Relaxed structures from a DFT study of an As dangling bond (backed by two Ga and one In) near the interface of Al2O3 on In0.5Ga0.5As(110)

They can include metastable forms and reference structures, such as a clean host or a free molecule. Learned potentials proposed many of the starting structures, and made any amorphous part.

A reaction's end (Al60As54Ga30H6In24NO90, net moment 1 μB), relaxed in r2SCAN:
265
Lattice="11.849 0 0 0 12.4576 0 0.4713 -0.3127 30.4117" pbc="T T T"
As 1.675 4.115 0.126
As 1.648 8.213 0.17
As 7.371 8.262 0.176
As 1.64 12.419 0.3
As 7.826 4.143 0.431
Ga 3.116 6.175 0.473
Ga 9.086 1.904 0.636
Ga 8.905 6.455 0.665
Ga 8.941 10.038 0.726
Ga 2.78 2.077 0.832
Ga 2.766 10.284 0.763
As 7.74 12.283 0.793
H 8.543 12.303 2.078
In 0.243 4.113 2.334
In 0.292 8.206 2.418
In 6.134 4.148 2.494
In 6.074 8.197 2.46
In 0.187 12.34 2.485
As 10.506 2.016 2.619
As 4.472 2.101 2.602
As 4.454 6.148 2.57
As 10.458 6.184 2.551
As 4.42 10.241 2.577
As 10.463 10.227 2.632
In 5.857 12.381 2.681
Ga 9.025 1.994 4.635
As 1.714 4.094 4.557
As 7.685 4.079 4.616
Ga 3.146 6.129 4.644
Ga 9.059 6.158 4.626
As 1.761 8.193 4.601
As 7.657 8.213 4.573
Ga 9.017 10.286 4.643
As 1.752 12.375 4.611
As 7.628 12.374 4.647
Ga 3.085 2.031 4.672
Ga 3.089 10.282 4.661
As 4.467 1.998 6.735
As 10.389 1.982 6.706
In 0.136 4.062 6.65
In 6.092 4.061 6.712
As 4.483 6.125 6.714
As 10.388 6.135 6.715
In 0.136 8.207 6.655
In 6.082 8.199 6.674
As 4.487 10.283 6.692
As 10.397 10.295 6.69
In 0.147 12.374 6.68
In 6.064 12.377 6.744
As 1.727 8.205 8.743
Ga 3.097 10.279 8.729
Ga 3.091 1.994 8.8
Ga 9.041 1.982 8.793
As 7.672 4.047 8.814
As 1.718 4.058 8.754
Ga 3.093 6.128 8.753
Ga 9.035 6.126 8.801
As 7.68 8.204 8.761
Ga 9.041 10.285 8.753
As 1.74 12.363 8.764
As 7.681 12.364 8.798
In 6.05 -0.089 10.847
As 4.484 6.107 10.793
In 6.07 8.183 10.829
In 11.999 8.185 10.842
As 4.487 10.268 10.758
As 10.402 10.275 10.811
In 12.003 -0.096 10.851
As 4.456 1.977 10.884
As 10.396 1.978 10.876
In 6.079 4.038 10.909
In 12.005 4.044 10.864
As 10.393 6.112 10.89
Ga 3.136 10.249 12.803
Ga 8.948 10.273 12.804
As 7.643 -0.067 12.922
Ga 9.002 2.01 12.939
As 1.786 4.037 12.931
Ga 3.18 6.089 12.869
As 1.79 8.155 12.887
As 7.636 8.173 12.93
As 1.766 12.323 12.926
Ga 3.139 1.955 12.994
As 7.626 4.064 13.041
Ga 9.026 6.119 12.975
As 10.338 10.181 14.794
As 4.555 10.268 14.795
In 11.849 12.286 14.87
As 10.469 2.01 14.953
In 12.05 4.092 15.006
As 4.482 6.04 14.968
In 6.044 8.132 15.028
In 12.024 8.213 14.957
In 6.134 -0.116 15.091
As 4.483 1.985 15.14
As 10.402 6.122 15.058
In 6.189 3.984 15.279
Ga 2.733 6.4 16.666
Ga 3.075 10.338 16.707
As 8.15 -0.14 16.836
As 1.605 -0.109 16.896
Ga 2.706 2.057 16.906
Ga 9.023 10.013 16.861
Ga 8.984 5.892 17.107
As 1.506 8.453 17.146
As 7.569 7.978 17.191
Ga 9.566 2.193 17.251
As 1.504 4.288 17.278
As 7.716 3.854 17.479
H 4.095 10.567 17.889
H 6.611 0.603 18.261
O 3.695 6.561 18.317
O 10.353 9.975 18.287
H 5.05 1.049 18.503
H 6.236 2.185 18.456
O 10.891 2.91 18.474
N 6.012 1.246 18.795
O 3.271 1.482 18.849
O 9.971 5.597 18.923
O 10.43 0.533 19.039
Al 11.354 4.524 19.198
Al 10.918 11.383 19.213
Al 2.016 0.131 19.283
O 4.972 3.878 19.392
Al 3.915 5.301 19.505
Al 3.832 7.877 19.516
Al 7.013 8.502 19.634
O 5.122 9.072 19.555
O 8.061 9.914 19.619
Al 9.729 9.116 19.737
O 0.744 11.204 19.721
O 8.723 7.694 19.923
Al 11.133 1.853 19.977
Al 3.655 2.765 19.965
O 6.292 11.511 20.136
O 2.662 4.229 20.203
O 3.162 11.271 20.199
O 1.085 1.393 20.289
Al 8.948 6.056 20.309
O 2.257 8.365 20.322
O 0.608 5.72 20.436
Al 4.835 10.637 20.391
O 4.512 6.605 20.543
Al 1.843 10.111 20.516
Al 6.303 0.762 20.677
Al 6.255 4.007 20.659
O 7.302 5.446 20.657
O 11.263 8.559 20.674
O 10.916 3.623 20.781
O 10.049 10.746 20.766
Al 8.038 11.185 20.789
Al 0.75 7.418 20.913
O 8.059 0.504 21.042
O 6.249 2.426 21.318
O 6.662 8.039 21.41
O 3.495 2.188 21.62
Al 1.59 4.668 21.55
O 10.637 1.214 21.698
Al 5.898 6.426 21.661
Al 1.817 1.782 21.845
O 9.804 5.951 21.912
O 5.141 0.368 21.956
O 5.312 4.7 21.96
Al 11.144 9.97 21.989
O 1.16 9.984 22.143
Al 8.948 1.423 22.203
O 4.908 10.182 22.151
Al 10.188 4.216 22.288
O 7.746 10.487 22.428
O 1.121 3.222 22.54
Al 6.411 9.303 22.605
O 8.759 3.157 22.655
O 2.573 5.502 22.742
O 0.54 7.113 22.725
Al 4.982 2.04 22.821
O 1.377 0.496 22.977
Al 10.598 7.17 23.033
Al 11.417 0.442 23.076
O 5.158 6.71 23.232
O 10.39 8.898 23.198
Al 4.723 11.668 23.218
O 11.004 11.255 23.311
Al 4.282 5.114 23.385
O 8.922 0.457 23.703
O 11.139 4.418 23.747
Al 1.925 9.725 23.719
Al 1.929 6.678 23.949
O 2.849 8.246 23.879
O 6.473 1.967 23.962
O 4.304 3.456 23.994
Al 7.931 11.414 23.976
O 4.111 0.807 24.104
Al 7.604 3.311 24.134
O 3.148 10.979 24.14
O 6.111 8.811 24.247
O 6.225 11.724 24.169
Al 0.459 3.003 24.328
O 11.163 1.578 24.391
Al 2.377 0.561 24.471
Al 4.487 7.734 24.462
Al 10.68 10.059 24.619
O 6.955 4.786 24.653
O 10.111 6.733 24.657
O 2.058 2.245 24.934
O 3.558 6.076 24.936
O 0.665 9.721 24.923
O 8.833 10.295 24.988
Al 9.488 1.29 25.237
Al 5.991 0.712 25.25
Al 11.224 5.354 25.293
O 8.824 2.936 25.379
O 0.882 6.43 25.42
Al 3.708 2.792 25.504
O 12.085 3.854 25.884
Al 6.538 8.535 25.947
O 7.715 0.458 25.959
Al 3.304 11.041 25.989
O 2.069 -0.156 26.057
O 7.511 7.038 26.098
Al 9.26 7.047 26.189
O 4.803 8.21 26.186
O 4.996 1.812 26.342
Al 6.847 5.331 26.287
O 4.915 11.446 26.319
O 10.748 10.326 26.399
O 3 3.987 26.707
Al 3.767 5.619 26.654
O 10.191 5.662 26.792
O 2.498 9.725 26.84
Al 0.633 9.963 26.781
Al 8.96 10.114 26.817
O 10.078 1.414 26.893
O 7.119 9.834 26.984
O 5.365 5.454 27.07
Al 8.979 3.067 27.172
Al 1.175 6.834 27.168
Al 1.341 3.677 27.26
O 9.435 8.383 27.32
O 7.725 4.331 27.495
O 2.892 6.973 27.462
O 12.14 8.293 27.602
Al 3.709 8.589 27.568
Al 7.904 0.352 27.727
Al 5.727 10.755 27.726
Al 1.763 0.341 27.821
O 0.947 1.989 27.825
O 0.749 5.277 27.966
O 0.491 11.483 27.958
O 9.063 11.485 28.006
Al 4.949 1.242 28.086
Al 11.088 1.865 28.24
O 6.265 -0.097 28.307
O 3.391 0.568 28.284
O 8.02 2.004 28.271
O 10.399 3.511 28.331
Al 10.863 5.211 28.37
O 4.698 9.617 28.545
Al 10.66 8.263 28.641
Al 10.719 11.497 28.788
Al 6.939 3.34 28.857
O 5.414 2.6 29.038
O 10.525 6.61 29.373
O 10.705 0.725 29.513
O 10.59 9.828 29.502
H 4.668 5.874 29.747

A reaction's end (Al60As54Ga30H6In24NO90, net moment 1 μB), relaxed in r2SCAN:
265
Lattice="11.849 0 0 0 12.4576 0 0.4713 -0.3127 30.4117" pbc="T T T"
As 1.669 4.099 0.131
As 1.647 8.198 0.174
As 7.372 8.253 0.174
As 1.617 12.391 0.327
As 7.832 4.131 0.41
Ga 3.114 6.159 0.47
Ga 9.091 1.889 0.638
Ga 8.909 6.443 0.648
Ga 8.95 10.02 0.726
Ga 2.76 2.052 0.837
Ga 2.742 10.268 0.807
As 7.748 12.268 0.81
H 8.555 12.29 2.092
In 0.24 4.106 2.338
In 0.292 8.194 2.421
In 6.135 4.138 2.47
As 10.454 6.176 2.545
In 6.075 8.188 2.456
In 0.174 12.328 2.509
As 10.502 2.01 2.631
As 4.468 2.093 2.597
As 4.455 6.138 2.57
As 4.424 10.233 2.592
As 10.459 10.211 2.645
In 5.857 12.377 2.686
Ga 9.021 1.996 4.644
As 1.714 4.094 4.561
As 7.682 4.08 4.598
Ga 3.147 6.129 4.648
Ga 9.057 6.158 4.617
As 1.763 8.194 4.605
As 7.652 8.21 4.576
As 1.752 12.374 4.621
Ga 3.086 2.031 4.67
Ga 3.091 10.283 4.671
Ga 9.011 10.282 4.652
As 7.626 12.374 4.659
As 4.466 2.006 6.734
As 10.388 1.991 6.721
In 0.138 4.069 6.653
In 6.088 4.069 6.687
As 4.477 6.131 6.727
As 10.392 6.144 6.705
In 0.138 8.217 6.656
In 6.076 8.204 6.673
As 4.489 10.292 6.701
As 10.393 10.302 6.7
In 0.143 12.381 6.682
In 6.065 -0.07 6.758
As 1.729 8.224 8.747
Ga 3.099 10.297 8.734
As 1.739 -0.079 8.763
As 7.68 -0.075 8.82
Ga 3.092 2.007 8.799
Ga 9.042 1.999 8.811
As 1.717 4.07 8.762
As 7.678 4.066 8.779
Ga 3.089 6.143 8.772
Ga 9.039 6.146 8.785
As 7.675 8.217 8.759
Ga 9.034 10.3 8.762
In 11.996 -0.075 10.84
As 4.467 6.128 10.828
In 6.063 8.198 10.825
In 11.997 8.223 10.839
As 4.5 10.297 10.758
As 10.388 10.301 10.824
In 6.061 -0.062 10.878
As 4.46 2.002 10.881
As 10.39 1.998 10.913
In 6.077 4.067 10.852
In 12.001 4.066 10.869
As 10.402 6.143 10.87
Ga 3.161 10.293 12.802
Ga 8.955 10.29 12.834
As 1.773 -0.105 12.9
As 1.764 4.067 12.945
Ga 3.144 6.136 12.91
Ga 9.045 6.165 12.95
As 1.794 8.221 12.877
As 7.63 8.195 12.925
As 7.632 -0.056 12.983
Ga 3.123 1.992 12.976
Ga 8.985 2.013 12.982
As 7.65 4.099 12.959
In 11.863 -0.147 14.835
As 10.34 10.212 14.828
As 4.564 10.313 14.809
As 10.454 2.012 15.037
In 12.038 4.103 15.036
As 4.411 6.131 15.032
As 10.481 6.204 14.996
In 6.042 8.171 15.021
In 0.248 8.282 14.983
In 6.099 -0.04 15.146
As 4.453 2.037 15.114
In 6.07 4.094 15.062
Ga 3.086 10.351 16.725
As 1.601 -0.108 16.869
Ga 2.741 2.04 16.927
As 7.954 3.91 16.938
Ga 2.749 6.332 16.884
Ga 8.98 10.108 16.868
Ga 9.066 6.058 17.015
As 7.964 -0.092 17.064
As 7.563 8.045 17.182
As 1.549 8.45 17.194
As 1.454 4.25 17.303
Ga 9.764 1.855 17.445
H 4.104 10.635 17.891
H 7.093 4.33 18.105
O 10.303 10.014 18.288
H 6.235 2.243 18.483
O 3.648 6.462 18.548
O 10.79 2.967 18.677
O 3.315 1.465 18.775
O 10.55 0.589 18.941
O 9.879 5.561 18.936
H 7.688 2.003 19.105
Al 2.086 0.141 19.248
Al 11.377 4.634 19.212
Al 10.942 11.391 19.199
O 4.809 3.899 19.32
N 6.733 2.228 19.364
Al 3.806 7.946 19.527
O 5.143 9.149 19.51
Al 6.973 8.517 19.641
Al 9.677 9.156 19.748
O 7.999 9.942 19.673
O 0.763 11.248 19.709
Al 3.54 2.783 19.891
O 8.689 7.704 19.892
Al 11.275 1.867 20.031
Al 3.902 5.322 19.965
O 6.297 11.766 20.023
O 3.186 11.34 20.19
O 1.18 1.395 20.3
O 2.502 4.183 20.267
O 0.579 5.854 20.319
Al 8.856 6.058 20.312
O 2.223 8.462 20.291
Al 4.896 10.769 20.302
Al 6.207 3.805 20.503
Al 1.869 10.187 20.535
O 7.214 5.366 20.639
O 4.414 6.867 20.738
O 11.218 8.619 20.657
O 10.047 10.822 20.736
Al 6.39 0.978 20.782
Al 7.981 11.275 20.767
O 11.28 3.766 20.922
Al 0.738 7.501 20.874
O 8.13 0.56 21.093
O 6.674 8.007 21.411
Al 1.297 4.582 21.518
O 3.58 2.132 21.55
O 4.95 4.739 21.608
Al 5.875 6.39 21.64
O 10.732 1.213 21.678
O 6.311 2.588 21.758
Al 1.934 1.744 21.876
O 9.757 5.954 21.9
O 5.264 0.397 22.017
Al 11.13 10.005 21.966
O 1.154 10.02 22.14
O 4.961 10.242 22.055
Al 9.062 1.407 22.246
Al 10.226 4.257 22.315
O 7.732 10.53 22.398
O 1.19 3.106 22.642
Al 6.416 9.317 22.554
O 8.884 3.125 22.661
O 2.402 5.444 22.682
O 0.497 7.16 22.683
Al 5.031 2.024 22.924
O 1.458 0.441 22.988
Al 10.567 7.198 23.008
Al 11.515 0.433 23.077
Al 4.123 5.048 23.241
O 10.363 8.926 23.165
Al 4.761 11.664 23.205
O 5.238 6.49 23.285
O 11.014 11.271 23.303
O 8.95 0.443 23.726
O 11.222 4.456 23.726
Al 1.952 9.7 23.695
O 2.866 8.204 23.774
Al 1.873 6.667 23.896
O 4.32 3.454 23.981
Al 7.935 11.412 23.98
O 4.112 0.776 24.11
Al 7.645 3.223 24.116
O 3.208 10.914 24.136
O 6.478 1.907 24.157
O 6.077 8.748 24.164
O 6.226 11.658 24.209
O 11.211 1.546 24.396
Al 0.505 2.981 24.351
Al 4.488 7.633 24.387
Al 2.403 0.556 24.509
O 7.138 4.764 24.573
O 10.114 6.742 24.637
Al 10.691 10.054 24.596
O 3.458 6.046 24.856
O 0.682 9.699 24.897
O 2.091 2.221 25.007
O 8.843 10.267 24.962
Al 5.992 0.616 25.346
Al 9.541 1.235 25.259
Al 11.233 5.359 25.284
O 8.875 2.871 25.377
O 0.862 6.447 25.407
Al 3.747 2.794 25.53
O 12.083 3.846 25.886
Al 6.527 8.508 25.875
O 7.745 0.356 25.995
Al 3.338 10.997 25.967
O 2.094 -0.207 26.065
O 7.514 7.025 26.06
O 4.795 8.154 26.113
Al 6.888 5.291 26.19
Al 9.26 7.044 26.168
O 4.929 11.47 26.34
O 4.97 1.768 26.39
O 10.761 10.325 26.374
Al 3.752 5.609 26.567
O 3 3.984 26.708
O 10.187 5.656 26.774
O 2.515 9.689 26.812
Al 0.647 9.947 26.76
Al 8.965 10.098 26.792
O 10.11 1.353 26.915
O 5.363 5.386 26.887
O 7.116 9.803 26.926
Al 8.988 3.034 27.158
Al 1.179 6.822 27.153
Al 1.346 3.661 27.254
O 9.445 8.375 27.307
O 2.902 6.941 27.433
O 7.717 4.294 27.456
Al 3.73 8.546 27.512
O 12.151 8.285 27.596
Al 5.753 10.72 27.717
Al 1.777 0.315 27.816
Al 7.926 0.308 27.757
O 0.962 1.969 27.83
O 0.749 5.268 27.956
O 9.074 11.431 28.03
O 0.506 11.457 27.96
Al 4.945 1.204 28.125
O 6.28 -0.137 28.335
O 3.387 0.532 28.343
Al 11.105 1.844 28.254
O 8.034 1.974 28.265
O 10.405 3.491 28.315
Al 10.862 5.196 28.348
O 4.725 9.56 28.489
Al 10.668 8.249 28.63
Al 6.947 3.313 28.831
Al 10.736 11.47 28.797
O 5.43 2.568 29.061
O 10.522 6.593 29.36
O 10.715 0.702 29.528
O 10.61 9.801 29.515
H 4.663 5.853 29.739

A reaction's end (Al60As54Ga30H6In24NO90, net moment 1 μB), relaxed in r2SCAN:
265
Lattice="11.849 0 0 0 12.4576 0 0.4713 -0.3127 30.4117" pbc="T T T"
As 1.679 4.164 0.109
As 1.635 8.264 0.152
As 7.355 8.272 0.167
As 1.668 0.031 0.268
As 7.806 4.15 0.427
Ga 3.11 6.232 0.463
Ga 9.062 1.91 0.64
Ga 8.887 6.461 0.653
Ga 8.932 10.031 0.725
Ga 2.759 10.332 0.744
Ga 2.818 2.149 0.815
As 7.728 12.289 0.79
H 8.542 12.304 2.067
In 0.245 4.157 2.318
In 0.287 8.249 2.405
In 6.124 4.2 2.491
As 10.453 6.224 2.531
In 6.062 8.243 2.454
In 0.194 12.39 2.451
As 4.475 2.149 2.607
As 10.506 2.058 2.597
As 4.442 6.198 2.562
As 4.411 10.291 2.562
As 10.466 10.274 2.616
In 5.854 12.426 2.682
As 1.71 4.153 4.544
As 1.747 -0.026 4.588
As 7.626 -0.02 4.645
Ga 9.026 2.054 4.615
As 7.691 4.143 4.592
Ga 3.138 6.191 4.636
Ga 9.061 6.222 4.608
As 1.755 8.254 4.588
As 7.659 8.278 4.557
Ga 3.086 10.341 4.65
Ga 9.018 10.352 4.634
Ga 3.078 2.089 4.669
In 0.138 4.136 6.642
In 0.136 8.29 6.647
In 0.15 -0.012 6.664
As 4.464 2.07 6.726
As 10.394 2.055 6.679
In 6.083 4.136 6.671
As 4.48 6.203 6.698
As 10.396 6.213 6.69
In 6.083 8.276 6.659
As 4.488 10.359 6.678
As 10.393 10.374 6.684
In 6.066 -0.006 6.751
As 1.742 -0.01 8.749
As 1.724 4.147 8.744
As 7.682 4.138 8.749
Ga 3.091 6.224 8.738
As 1.728 8.302 8.732
As 7.684 8.293 8.742
Ga 3.107 10.368 8.725
As 7.674 -0.001 8.81
Ga 3.093 2.078 8.799
Ga 9.043 2.067 8.757
Ga 9.043 6.219 8.771
Ga 9.035 10.38 8.752
As 4.51 10.375 10.749
In 12.003 -0.005 10.838
As 10.402 2.074 10.828
In 6.067 4.146 10.813
As 4.478 6.224 10.775
As 10.413 6.221 10.85
In 6.086 8.286 10.818
In 12 8.315 10.833
As 10.383 10.383 10.817
In 6.066 0.018 10.888
As 4.458 2.076 10.883
In 12.01 4.14 10.855
Ga 3.129 6.242 12.829
Ga 3.198 10.381 12.818
Ga 8.955 10.403 12.838
As 1.784 -0.034 12.901
Ga 9.001 2.083 12.876
As 1.798 4.152 12.915
As 7.645 4.17 12.906
Ga 9.045 6.235 12.924
As 1.786 8.329 12.879
As 7.648 8.282 12.923
As 7.622 0.039 12.991
Ga 3.135 2.055 13.001
As 10.525 2.123 14.835
As 4.62 10.459 14.822
In 11.902 -0.074 14.867
As 4.385 6.236 14.938
As 10.3 10.345 14.862
In 5.971 4.148 14.967
In 0.243 4.186 15.011
As 10.499 6.268 14.962
In 6.031 8.272 15.008
In 12.032 8.41 14.961
As 4.456 2.044 15.153
In 6.267 0.067 15.291
As 7.984 3.987 16.636
Ga 2.666 6.447 16.718
Ga 3.125 10.389 16.731
As 1.641 -0.062 16.933
Ga 8.947 10.331 16.93
Ga 9.035 6.13 16.953
Ga 9.582 1.944 17.092
Ga 2.825 2.057 17.07
As 7.579 8.147 17.146
As 1.508 8.538 17.163
As 1.499 4.275 17.315
As 7.871 0.093 17.415
H 4.134 10.578 17.929
O 3.683 6.542 18.328
O 10.337 9.997 18.287
O 10.798 2.797 18.406
H 7.918 3.392 18.671
O 9.95 5.527 18.851
O 3.4 1.437 18.958
O 10.382 0.446 19.128
Al 11.323 4.425 19.083
O 5.155 3.931 19.224
Al 10.967 11.338 19.242
Al 2.098 0.115 19.316
Al 4 5.205 19.414
H 7.964 2.003 19.495
N 7.977 3.014 19.641
Al 3.865 7.772 19.59
Al 7.035 8.442 19.617
O 5.14 8.985 19.568
Al 9.741 9.102 19.718
O 8.041 9.882 19.662
O 0.777 11.157 19.744
O 8.766 7.669 19.841
H 8.927 3.259 19.922
Al 11.115 1.788 19.952
Al 4.036 2.64 20.099
O 6.231 11.521 20.104
O 2.872 4.091 20.227
O 3.173 11.2 20.232
O 1.047 1.341 20.263
Al 8.992 6.045 20.259
O 0.687 5.612 20.423
O 2.285 8.284 20.353
Al 4.825 10.548 20.365
Al 6.44 3.86 20.511
O 4.573 6.463 20.541
Al 1.853 10.036 20.522
O 7.346 5.45 20.564
O 10.792 3.56 20.703
O 11.295 8.502 20.654
O 5.729 2.213 20.82
O 10.057 10.695 20.788
Al 8.075 11.17 20.787
Al 6.196 0.569 20.916
Al 0.771 7.32 20.899
O 7.955 0.49 21.184
O 6.719 7.946 21.386
Al 1.73 4.58 21.489
Al 5.996 6.287 21.609
O 10.614 1.182 21.728
O 3.408 2.099 21.739
Al 1.736 1.746 21.82
O 9.826 5.915 21.877
O 5.564 4.492 21.986
Al 11.172 9.905 21.987
O 5.026 0.241 22.119
O 4.936 10.076 22.134
O 1.176 9.916 22.159
Al 8.954 1.386 22.278
Al 10.171 4.173 22.261
O 7.735 10.45 22.412
O 1.051 3.207 22.494
O 8.687 3.126 22.645
Al 6.446 9.203 22.568
O 2.668 5.397 22.728
O 0.568 7.018 22.713
O 1.334 0.468 22.995
Al 4.764 1.901 22.956
Al 10.629 7.107 23.022
Al 11.385 0.384 23.103
O 5.21 6.604 23.169
O 10.408 8.831 23.182
O 11.004 11.189 23.316
Al 4.69 11.469 23.308
Al 4.406 4.997 23.365
O 8.917 0.385 23.739
Al 1.93 9.605 23.732
O 11.071 4.358 23.752
O 6.413 1.881 23.852
Al 1.977 6.559 23.92
O 2.874 8.135 23.85
O 4.263 3.366 24.028
Al 7.92 11.337 23.978
Al 7.5 3.264 24.127
O 6.135 8.719 24.213
O 3.165 10.837 24.172
O 6.217 11.629 24.202
O 4.053 0.718 24.252
Al 0.414 2.974 24.314
O 11.123 1.542 24.402
Al 4.522 7.626 24.415
Al 2.295 0.555 24.504
O 10.107 6.692 24.646
Al 10.683 9.985 24.61
O 6.792 4.693 24.709
O 3.628 5.989 24.927
O 0.66 9.622 24.926
O 2.014 2.232 24.951
O 8.827 10.211 24.972
Al 5.939 0.623 25.271
Al 9.441 1.254 25.254
Al 11.207 5.311 25.286
O 8.737 2.889 25.369
O 0.9 6.352 25.39
Al 3.681 2.739 25.556
O 12.053 3.813 25.881
Al 6.533 8.487 25.927
O 1.991 -0.225 26.049
O 7.679 0.422 25.965
Al 3.28 11.02 26.01
O 7.495 6.978 26.086
O 4.797 8.165 26.145
Al 9.245 7.006 26.174
Al 6.799 5.291 26.332
O 4.9 11.441 26.32
O 5.034 1.81 26.362
O 10.743 10.299 26.381
O 2.982 3.949 26.73
Al 3.767 5.576 26.662
O 10.168 5.622 26.78
Al 0.624 9.922 26.779
Al 8.954 10.075 26.802
O 10.036 1.401 26.898
O 2.488 9.692 26.851
O 7.108 9.797 26.955
Al 1.161 6.792 27.137
Al 8.938 3.033 27.172
O 5.345 5.443 27.166
Al 1.312 3.644 27.257
O 9.421 8.346 27.3
O 2.875 6.936 27.434
O 7.698 4.296 27.513
Al 3.708 8.542 27.535
O 12.12 8.246 27.581
Al 7.885 0.318 27.733
Al 5.724 10.714 27.712
Al 1.725 0.298 27.846
O 0.917 1.955 27.827
O 0.722 5.248 27.951
O 0.469 11.431 27.975
O 9.048 11.449 27.988
Al 4.946 1.203 28.093
O 3.378 0.534 28.199
Al 11.058 1.84 28.243
O 6.251 -0.143 28.317
O 7.984 1.97 28.28
O 10.367 3.483 28.331
Al 10.838 5.181 28.362
O 4.698 9.57 28.51
Al 10.645 8.23 28.628
Al 10.696 11.464 28.791
Al 6.908 3.306 28.879
O 5.388 2.546 29.082
O 10.501 6.583 29.361
O 10.682 0.693 29.506
O 10.569 9.793 29.491
H 4.668 5.935 29.746
